First-principles data

Calculations on delta-TiH2 (Fm-3m) with r²SCAN yield a cohesive energy of 3.65 eV per atom. Experimentally, TiH2 (phase not stated) has a cohesive energy of 3.59 eV per atom.